the reaction CHOH* → COH* + H* on Ir(111) / RPBE//rev-vdW-DF2 (remark: not checked against measurements) / reaction energy (each species adsorbed separately) -0.52 eV
Si(100)-(2×1) with H-Si-Si-H surface dimers (one H per dimer atom), reaction HfCp(OMe)3 → Hf(C5H5)(OMe)2* + OMe* (opening one of the surface's Si-Si bonds; HfCp(OMe)3 = (cyclopentadienyl)trimethoxohafnium), A = 1.18 nm² per cell / r2SCAN+rVV10 (remark: not checked against measurements) / reaction energy (from the separated reactants to the adsorbed products) 1.13 eV
the reaction Ru(tmm)* → Ru(CH2C(CH)CH2)* + H* on Ru(10-15), tmm: trimethylenemethane / rev-vdW-DF2 (remark: this method puts whole depositions too far uphill) / reaction energy (each species adsorbed separately) -0.18 eV
reaction AlH(CH3CH(CH3)O)* → Al(CH3CH(CH3)O)* + H* on Al-terminated γ-TiAl(110) / RPBE//rev-vdW-DF2 (remark: this method puts whole depositions too far uphill) / reaction energy (each species adsorbed separately) -0.16 eV
Al(C₂H₅)(acac)* → Al(C₂H₅)* + acac* on Al₃Sc(111) (Al/Sc termination), acac: acetylacetonate / RPBE//rev-vdW-DF2 (remark: this method puts whole depositions too far uphill) / reaction energy (each species adsorbed separately) -0.32 eV
otherwise clean Si(001)-(2×1) with a Ge top layer, reaction SiHCl* → Si* + HCl(g) (elimination from an adsorbed fragment; the group's Cl leaves with one of its own H atoms) bridging neighbouring atoms of two dimers in one row (Ge and Ge), A = 2.36 nm² per surface cell / rev-vdW-DF2//r2SCAN+rVV10 (remark: not checked against measurements; the initial surface has a lower form) / reaction energy (to the separated products) 1.55 eV
model SiOCH: methylated a-SiO₂, 2.8 Si-CH₃ nm⁻², 1.4 OH nm⁻², reaction C-H* + RuO4 → C-(RuO4·H)* at a full inhibitor layer of HCOOH (bound by HCOOH + OH* → CHO2* + H2O; 1.4 per nm²), less one molecule per cell,, A = 1.45 nm² per cell / ωB97M-V//r2SCAN+rVV10 (remark: not checked against measurements; one patch of a glass that a learned potential made; the slab may have a lower form) / reaction energy (from the separated reactants to the adsorbed products) -2.12 eV
hydroxylated m-HfO₂(-111) (2.3 terminal OH nm⁻², 2.3 bridging OH nm⁻²), reaction O-H* + O-Hf(OMe)3* → (O)2Hf(OMe)2* + MeOH (later ligand exchange; following O-H* + Hf(OMe)4 → O-Hf(OMe)3* + MeOH; the grafted Hf is bonded to two O of the surface), A = 1.31 nm² per surface cell / r2SCAN+rVV10 (remark: not checked against measurements) / reaction energy (to the separated products) 3.51 eV / reaction energy (to the separated products, at the best site found) 2.26 eV / reaction energy (to the adsorbed products, before desorption) 1.83 eV / desorption energy of the gaseous product 1.68 eV
reaction MoH2Cp2* → MoH2(cyclo[CCHCHCHCH])(Cp)* + H* on Si-terminated Mo3Si(110) / optB88-vdW//rev-vdW-DF2 (remark: this method puts whole depositions too far uphill) / reaction energy (each species adsorbed separately) -1.03 eV
reaction iPr-amd* → CH3CH(CH2)NC(CH3)NCH(CH3)CH3* + H* on Co/Si-terminated CoSi(100), iPr-amd: N,N'-diisopropylacetamidinate / rev-vdW-DF2 (remark: not checked against measurements) / reaction energy (each species adsorbed separately) 0.05 eV
the reaction MoOI4* → MoI4* + O* on Si-terminated hexagonal MoSi2(10-11) / RPBE//rev-vdW-DF2 (remark: this method puts whole depositions too far uphill; the surface itself rearranges) / reaction energy (each species adsorbed separately) -0.64 eV
Nb(110) with 0.8 F per nm² on its terrace, etch step *NbF2 + *F → NbF3(g) (the Nb is an adatom, and takes F from the terrace), 1.23 nm² cell / rev-vdW-DF2//r2SCAN+rVV10 (remark: not checked against measurements; the open-shell product is less sure) / reaction energy (to the separated products) 4.22 eV / desorption energy of the gaseous product 3.70 eV
otherwise H-covered 4H-SiC(0001) with bilayer steps, reaction Cl* + H* → HCl(g) (recombinative desorption) at an atom of a step's edge and a top atom bonded to it (C-Cl and Si-H), 2.62 nm² cell / HSE06-D3(BJ)//r2SCAN+rVV10 with a ωB97M-V cluster correction (remark: not checked against measurements; other bonds change too; the surface rearranged as it relaxed) / reaction energy (to the separated products) 1.92 eV
AlN(0001) with 0.75 ML NH₂ + 0.25 ML NH₃ on the surface Al atoms, reaction AcOH → C2H3O2* + H* (AcOH = acetic acid), A = 1.00 nm² per cell / optB88-vdW//r2SCAN+rVV10 (remark: not checked against measurements; the polar slab has an unscreened field) / reaction energy (from the separated reactants to the adsorbed products) -0.84 eV
the reaction Ti(CH3CH(CH3)O)2(NH2)* → Ti(CH3CH(CH3)OH)(CH3CH(CH3)O)(NH)* on N/Ti-terminated TiN(100) / rev-vdW-DF2 (remark: this method puts whole depositions too far uphill) / reaction energy (each species adsorbed separately) 1.67 eV
elementary step Al(CH₃)₂Cl₂* → Al(CH₃)Cl₂* + CH₃* on NiAl(110) with mixed Al/Ni termination / optB88-vdW//rev-vdW-DF2 (remark: this method puts whole depositions too far uphill) / reaction energy (each species adsorbed separately) -0.13 eV
β-Si₃N₄(0001) (NH₂: 6.0/nm², NH: 6.0/nm²), reaction N-SiH2Cl* + NH2 → N-SiHCl* + NH3 (hydrogen abstraction by a radical; following N-H* + SiH2Cl2 → N-SiH2Cl* + HCl; the grafted Si is bonded to one NH of the surface), in-plane supercell area of 1.50 nm² / HSE06-D3(BJ)//r2SCAN+rVV10 (remark: not checked against measurements) / reaction energy (from the separated reactants to the separated products) -0.90 eV / reaction energy (from the separated reactants to the adsorbed products, before desorption) -1.12 eV / desorption energy of the gaseous product 0.23 eV
a-Al₂O₃ with an OH site density of 7.2 sites/nm², reaction O-[C4H12NSi]* + Hf(NMe2)4 → O-Hf(NMe2)3* + [C4H12NSi]NMe2 (Hf(NMe2)4 = tetrakis(dimethylamido)hafnium) at a full inhibitor layer of bis(dimethylamino)dimethylsilane (bound by SiMe2(NMe2)2 + H* → SiC4H12N* + C2H7N; 1.8 per nm²), less one molecule per cell,, A = 1.11 nm² per cell / r2SCAN+rVV10 (remark: not checked against measurements; one patch of a glass that a learned potential made; the slab has a lower form) / reaction energy (from the separated reactants to the adsorbed products) -0.22 eV / reaction energy (from the separated reactants to the separated products) -0.03 eV
*CH₃CH₂CH₂CH₃ → *CH₃CH₂CH₂CH₂ + *H on CoSi₂(111) (Si-terminated) / optB88-vdW//rev-vdW-DF2 (remark: not checked against measurements) / reaction energy (each species adsorbed separately) 0.04 eV
reaction TiCl* + H* → Ti* + HCl* on Si-terminated C54-TiSi2(111) / r2SCAN+rVV10//rev-vdW-DF2 (remark: this method puts whole depositions too far uphill) / reaction energy (each species adsorbed separately) 2.22 eV
reaction Hf(N(CH3)2)3N* → Hf(N(CH3)2)3* + N* on Hf/N-terminated HfN(100) / rev-vdW-DF2 (remark: this method puts whole depositions too far uphill; the program warned about an electronic state) / reaction energy (each species adsorbed separately) 2.68 eV
the reaction Al(CH3)F* → AlF* + CH3* on Rh(111) / rev-vdW-DF2 (remark: this method puts whole depositions too far uphill) / reaction energy (each species adsorbed separately) -0.21 eV
clean molybdenum (110) surface, reaction HexSH → C6H13* + S* + H* (in which further bonds part too; HexSH = hexanethiol), A = 1.12 nm² per cell / RPBE//r2SCAN+rVV10 (remark: not checked against measurements; other bonds change too) / reaction energy (from the separated reactants to the adsorbed products) -3.03 eV
W(110), with half a layer of O in threefold hollows (2×1), reaction HfCl4 → HfCl3* + Cl*, 1.13 nm² cell / RPBE//r2SCAN+rVV10 (remark: not checked against measurements) / reaction energy (from the separated reactants to the adsorbed products) 0.16 eV